Simulation summary

crystal, symmetry, case, functional, remark, ΔEf [eV/atom], experimental value
Pt2S3Te, P3m1, -, LDA+SOC, doubtful: it includes the strain energy of another functional's geometry, -0.4, -
AlHg2, "Cmmm, #65", -, hybrid DFT (HSE06), -, 0.2, -
VYS4, "P-1, #2", -, DFT (LDA), -, -1.4, -
ZnAlZr, "I4mm, #107", -, N12, -, -0.3, -
K2YO6I, Fm-3m, -, hybrid DFT (HSE06), -, -1.7, -
WMoCSi, Pmm2, -, LDA+SOC, doubtful: it includes the strain energy of another functional's geometry, 0.0, -
AgAuAl2O4, P-3m1, 2 + 2 superlattice, SCAN+rVV10, -, -2.2, -
PdZrSrBaO6, "F-43m, #216", -, DFT (r2SCAN), -, -2.6, -
La6As3PSe2, C2, -, optB88-vdW, doubtful: it includes the strain energy of another functional's geometry, -1.8, -
LaAlPAs, P-4m2, -, DFT (PBEsol), -, -0.5, -
Al4CuNbTi2, "Pmmm, #47", -, TM, doubtful: it includes the strain energy of another functional's geometry, -0.4, -
Pd2Mn, "C2/m, #12", -, SevenNet-0 (machine-learned potential), not the ground state, -0.2, -
STO (SrTiO3), "R3c, #161", -, MACE-MPA-0 (machine-learned potential), -, -3.3, SrTiO3 (Pm-3m): formation enthalpy -1672.4 kJ/mol (298 K)
Sn4Ge2SeTe5, P3m1, -, PET-OMat-S (machine-learned potential), -, -0.2, -
Cu3MoTi4, "P4/mmm, #123", -, BEEF-vdW, -, -0.1, -
Mo3Cu, Cmmm, -, RPA@r²SCAN, -, 0.2, -
LaRu2Al2B, P4/mmm, -, SCAN, -, -0.8, -
bismuth indate (BiInO3), "R3c, #161", -, MACE-MPA-0+D3(BJ) (machine-learned potential), -, -1.6, -
InCu2Sr2, "Immm, #71", -, DFT (PBEsol), -, -0.2, -
Sr2As2O2S3, C2/m, -, r²SCAN+rVV10, -, -1.7, -
InCu4Mg, "F-43m, #216", -, DFT (LDA), doubtful: it includes the strain energy of another functional's geometry, -0.1, -
PtPdAgSb, F-43m, -, DFT (LDA), doubtful: it includes the strain energy of another functional's geometry, -0.2, -
NiPtCo2Cu2, "P4/mmm, #123", -, DFT (LDA), doubtful: it includes the strain energy of another functional's geometry, 0.1, -
ordered ZnS0.6Te0.4, "C2, #5", -, DFT (r2SCAN), -, -0.8, -
In2La4O, "I4/mmm, #139", -, hybrid DFT (HSE06), -, -1.2, -
Hg3Se2Te, Pmm2, -, DFT (LDA), -, -0.2, -
SnSrN2O8, "C2/m, #12", -, DFT (r2SCAN), -, -0.9, -
Na2LaBiTe2S2, P2/m, -, DFT (r2SCAN), -, -1.3, -
β-yttrium pyrosilicate, "C2/m, #12", -, DFT (LDA), -, -3.6, -
ordered In0.2Ga0.2Al0.6Sb, "Imm2, #44", -, r²SCAN+SOC, -, -0.2, -
Y2CN2O2, "P6_3/mmc, #194", -, SevenNet-l3i5 (machine-learned potential), -, -2.2, -
Ag2HgSnTeSe3, Cm, -, DFT (PBEsol), -, -0.2, -